DFT results

We ran hybrid DFT (HSE06) on Na2Ni2USe4 [P-1, triclinic] and found that its calculated energy gap is 1.63 eV.
We ran hybrid DFT (HSE06) on Ba2Sb2O2Se3 [C2/m] and found that its calculated energy gap is 1.45 eV.
When Pd3GaAs [Pmc21] is calculated with hybrid DFT (HSE06), the calculated energy gap is 0.00 eV.
When C32H36AsClNO4Rh [P1] is calculated with r²SCAN+rVV10, the calculated energy gap is 2.92 eV.
We ran DFT (r2SCAN) on ScFe4Ga4Al4 [I4/mmm, tetragonal] and found that its calculated energy gap is 0.00 eV.
When Li9NS3 [Pm-3m, cubic] is calculated with hybrid DFT (HSE06), the calculated energy gap is 3.49 eV.
We ran hybrid DFT (HSE06) on BaCu2TiS4 [I222, orthorhombic] and found that its calculated energy gap is 1.70 eV.
When Ag3Bi3ZrSe8 [R-3m, rhombohedral] is calculated with hybrid DFT (HSE06), the calculated energy gap is 0.95 eV.